When MgZn3Zr4Rh4 (I4mm) is calculated with PET-OMat-S (machine-learned potential), the average volume per atom is 17.1 Å^3/atom.
We ran r²SCAN on Pt8W (I4/mmm) and found that its average volume per atom is 15.3 Å^3/atom.
When Y3Sb2Se (C2/m) is calculated with OFR2, the average volume per atom is 27.1 Å^3/atom.
When InAu5Sb (P4/mmm) is calculated with HSE06, the average volume per atom is 20.3 Å^3/atom.
We ran r²SCAN on WPd2In (P4/mmm) and found that its average volume per atom is 16.2 Å^3/atom.
When Ga2AgAsS2 (I-4m2) (under 1 GPa pressure) is calculated with r²SCAN, the average volume per atom is 21.7 Å^3/atom.
When Ba2AuSb (Fm-3m) is calculated with vdW-DF2, the average volume per atom is 38.6 Å^3/atom.
When ordered Sn0.5Ge0.5 (P-3m1) (under 1 GPa pressure) is calculated with r²SCAN, the average volume per atom is 28.5 Å^3/atom.